Calculated properties

Compound; Space group; System; Functional; Remark; Result; measured
monoclinic AgInSi2O6; #15; -; the study of doping limits (r2SCAN, against HSE06's band edges); -; "p-type pinning energy relative to the VBM 0.22 eV; n-type doping limit below the conduction band minimum 1.88 eV"; -
triclinic CsMgMnSbO6; #2; -; GGA-PBEsol; -; compression modulus 76 GPa; -
monoclinic Mg3Sc2GeS4(20-3); #8; -; r2SCAN meta-GGA; may be polar; surface formation energy 0.63 J/m^2; -
orthorhombic OsIr2(031); #71; -; r2SCAN meta-GGA; -; surface formation energy 2.75 J/m^2; -
monoclinic Cu2Ti5O12(100); #14; -; r2SCAN+U; -; surface formation energy 0.56 J/m^2; -
orthorhombic NaCa2CoN3; #63; -; r2SCAN meta-GGA; -; "ρ 3.24 g/cm³; decomposition energy (negative if stable) 16 meV per atom; E_coh 4.08 eV atom⁻¹"; -
SrH2Te2O8; C2/c; -; HSE06 hybrid DFT; -; theoretical Eg (direct) 4.20 eV; -
Ge7Si9; P1; (100) surface; r2SCAN meta-GGA; may be polar; surface formation energy 1.43 J/m^2; -
Ca3MoRe4O20; Cc; -; r2SCAN meta-GGA; -; theoretical Eg (direct) 3.51 eV; -
schafarzikite-type NiSb2O4; -; -; r2SCAN+U; -; compression modulus 65 GPa; -
tetragonal LiAlO2; #122; -; r2SCAN meta-GGA; -; compression modulus 103 GPa; -
orthorhombic NdMg2Ni; #63; -; r2SCAN meta-GGA; -; atomic volume 21.6 Å³ per atom; -
cubic Sr3La5Al8O24; #221; -; r2SCAN meta-GGA; -; heat of formation -3.33 eV atom⁻¹; -
Na2Bi; Immm; -; r2SCAN+rVV10; -; heat of formation -0.41 eV atom⁻¹; -
hexagonal Ni2Sn; #194; -; r2SCAN meta-GGA; -; magnetic moment per atom 0.00 Bohr magnetons per atom; -
monoclinic Y2GeSi; #11; -; r2SCAN meta-GGA; -; magnetic moment per atom 0.00 Bohr magnetons per atom; -
Cd3ZnTe4; P-43m; -; HSEsol; -; heat of formation -0.55 eV atom⁻¹; -
rhombohedral RuPt4; #166; C at an interstitial site (C_{i}); r2SCAN meta-GGA; -; "binding energy of a single interstitial C atom -1.31 eV; volume change on inserting one C atom 7.7 Å^3"; -
O3-LiFeO2; -; -; r2SCAN+U; -; "ρ 4.30 g/cm³; decomposition energy (negative if stable) 27 meV per atom"; LiFeO2 (cubic, Fm-3m): density = 4.368 g/cm³ (single crystal)
Nb3Au; Pm-3n; -; r2SCAN meta-GGA; -; heat of formation -0.13 eV atom⁻¹; -
Be2Sn3Se3S3Br4; P2/m; Br vacancy; a hydrogen-like model (on r2SCAN+rVV10's band mass); a hydrogen-like estimate; "DD-RSH-CAM donor ionization energy 0.13 eV; energy distance from the anion vacancy's deepest charge transition level to the closer band edge with the DD-RSH-CAM hybrid functional 0.13 eV"; -
TaVO5; P2/c; (110) surface; r2SCAN+U+rVV10; -; surface formation energy 0.99 J/m^2; -
rhombohedral K3NaGe4O6; #146; -; r2SCAN meta-GGA; -; magnetic moment per atom 0.00 Bohr magnetons per atom; -
Hf3ZrCN3; Pm-3m; -; r2SCAN meta-GGA; -; theoretical band gap 0.00 eV; -
rhombohedral YBi3O6; #148; -; HSE06 hybrid DFT; -; "theoretical Eg (direct) 3.72 eV; theoretical E_gap with SO coupling 3.40 eV; ρ 7.68 g/cm³; decomposition energy (negative if stable) 84 meV per atom"; -
Th3As5S; Pmmn; -; r2SCAN meta-GGA; -; compression modulus 100 GPa; -
Sr3B2N4; I4/mmm; -; evGW0; -; theoretical band gap 3.81 eV; -
hexagonal ZrNb4O8; #187; -; r2SCAN meta-GGA; -; heat of formation -2.80 eV atom⁻¹; -
triclinic Li11AuMo6O24(10-1); #1; -; r2SCAN meta-GGA; -; surface formation energy 0.38 J/m^2; -
tetragonal Hf2NbSi2(100); #127; -; r2SCAN meta-GGA; -; surface formation energy 2.56 J/m^2; -
Ba2ZnWO6; Fm-3m; -; r2SCAN+rVV10; -; magnetic moment per atom 0.00 Bohr magnetons per atom; -
tetragonal NaMg4Ta4WRu2; #123; -; r2SCAN meta-GGA; -; "rigidity modulus 45 GPa; elastic modulus 113 GPa"; -